r²SCAN+DMFT at 600 K with U = 7.4 eV and a fixed double counting, paramagnetic, with an assumed rate for phonons run on B3Fe5 [#140], u: 7.4, double counting: fixed, bands: r2scan, kelvin: 600 finished: electrical resistivity ρ of the paramagnetic phase at 600 K from DMFT = 86 micro-ohm cm
r2SCAN run on Li13Ag3 [Pm-3m] finished: average volume per atom = 17.5 Å^3/atom
r2SCAN run on GeNb3S6 [P63/mcm] finished: ΔEf = -1.12 eV atom⁻¹
r2SCAN run on Ca3Ni8Pt [#166] finished: ΔEf = -0.26 eV atom⁻¹
r2SCAN run on CoS8Ti4 [#12] finished: ΔEf = -1.44 eV atom⁻¹
r2SCAN run on Zr2FeNi6 [C2/m] finished: bulk modulus = 184 GPa
r²SCAN+rVV10 run on Mg2Ge2AsP3 [C2] finished: r2SCAN phonon thermal conductivity in the a direction at room temperature from Boltzmann transport theory = 17.62 W m-1 K-1, κph(300 K) parallel to b from the Peierls–Boltzmann equation at the r²SCAN level = 15.33 W m-1 K-1, lattice contribution to the c-axis thermal conductivity at room temperature from Boltzmann transport theory at the r2SCAN level = 16.88 W m-1 K-1, MFP below which phonons contribute 50% of κ_lat at room temperature (r²SCAN, BTE) = 167.9 nm, Tr(κL)/3 of the isotopically pure material at room temperature (BTE, r2SCAN functional) = 17.25 W m-1 K-1, proportion of heat-carrying phonon scattering due to four-phonon interactions in an r2SCAN BTE calculation at room temperature = 6.8 %
r2SCAN run on Nb2Pd3Se8 [#55], (110) facet finished: specific surface energy = 0.16 J/m2
r2SCAN run on ORhSc3 [#63] finished: average volume per atom = 16.1 Å^3/atom
r²SCANh run on AgCuHgGeTe4 [I-4] finished: average volume per atom = 30.2 Å^3/atom
r2SCAN run on Cd3Te2S [Imm2] finished: magnetization M = 0.00 μB per atom
r²SCAN+rVV10 run on Li3Tb5Te8 [#166] finished: ΔEf = -1.56 eV atom⁻¹
r2SCAN run on Nb2O4Sr [#57] finished: ρ_calc = 5.97 g/cm³, energy relative to competing phases = -28 meV per atom, cohesion energy = 6.61 eV atom⁻¹
HSE06 run on InO3Si [#162], temperature: 300 finished: HSE06 BTE lattice thermal conductivity κL in the best-conducting direction at room temperature = 30.60 W m-1 K-1, direction-averaged LTC in the isotopically pure limit at room temperature (phonon BTE at the HSE06 level) = 27.16 W m-1 K-1, 4ph share of the total scattering rate of heat-carrying phonons at room temperature (HSE06 phonon BTE) = 3.0 %, Λ50 at room temperature (phonon BTE, HSE06) = 328.4 nm, phonon thermal conductivity along a at room temperature from the BTE with HSE06 force constants = 30.60 W m-1 K-1, lattice thermal conductivity along the b axis at room temperature from the Boltzmann transport equation with HSE06 = 30.60 W m-1 K-1
HSE06 run on N4SiSnZn2 [#31] finished: calculated minimum direct energy gap = 2.54 eV
r2SCAN run on AlC2Hf3 MAX phase finished: magnetization M = 0.00 μB per atom
r2SCAN run on ilmenite AgBiO3, (0001) facet finished: specific surface energy = 0.28 J/m2
Boltzmann equation in r²SCAN+U run on CuHgMn2O6 [P1], temperature: 300 finished: mean phonon Γ/ω at room temperature (r2SCAN+U BTE) = 2.50 %, off-diagonal share of the phonon thermal conductivity at room temperature in an r2SCAN+U BTE calculation = 9.79 %
Meep, on r²SCAN with the gap of HSE06 run on Ba6Ni5O15 [#155] finished: extinction ratio of the wire-grid polariser at a wavelength of 365 nm = 1.7 dB, wire-grid polarizer transmittance at 365 nm = 93 %
G0W0@r²SCAN run on V3Au2 [I4/mmm] finished: G0W0 quasiparticle lifetime of electrons 2 eV above the Fermi level = 4.7 fs, mean free path for inelastic scattering of 2 eV electrons at the G0W0 level = 0.7 nm, mean free path for inelastic scattering of 5 eV electrons at the G0W0 level = 0.78 nm, hot-hole lifetime at 2 eV (G0W0) = 5.0 fs, G0W0 hole inelastic mean free path at 2 eV = 0.9 nm
HSE06 run on Ca14CdO16Zn [#123] finished: ΔEf = -2.76 eV atom⁻¹
r²SCAN+rVV10 run on chalcopyrite As2SiZn finished: max. principal κL (300 K, BTE, r2SCAN) = 23.54 W m-1 K-1
HSE06 run on Sr3Nb2O7 [Cmcm] finished: calculated energy gap = 0.00 eV
r²SCAN+rVV10 with the gap of HSE06, with independent particles run on ClLi [#186] finished: imaginary refractive index k of the film at 365 nm = 0.00, index of refraction of the film at 365 nm = 1.63